| Crystal | Symmetry | Method | Electron effective mass [m_0] |
|---|---|---|---|
| RaPb(BO3)2 | R-3 | DFT (r2SCAN) | 0.83 |
| Fr2PmAgBr6 | Fm-3m | r2SCAN+rVV10 | 0.55 |
| Ti3O3N2 | Cm | DFT (r2SCAN) | 1.00 |
| tetragonal SrSe2 | I4/mcm, no. 140 | r2SCAN+rVV10 | 0.46 |
| orthorhombic EuK2Br4 | Pbam, no. 55 | r2SCAN+rVV10 | 0.42 |
| tetragonal TlICl | I4/mmm, no. 139 | r2SCAN+rVV10 | 0.70 |
| NaNpMo2O8 | I-4 | DFT (r2SCAN) | 2.10 |
| cubic Ca3SrF8 | Pm-3m, no. 221 | DFT (r2SCAN) | 0.59 |
| monoclinic SnGa3LaS7 | P2_1/c, no. 14 | DFT (r2SCAN) | 2.10 |
| Ni2SiO4 olivine | - | r2SCAN+U | 12.00 |
| CsSmW2O8 | P-3m1 | DFT (r2SCAN) | 1.30 |
| triclinic C11H12N2OS | P-1, no. 2 | r2SCAN+rVV10 | 11.00 |